{"compound": "SrBiO3", "space_group": "P21/c", "method": "DD-RSH-CAM with spin-orbit coupling", "computed energy band gap [eV]": 1.38}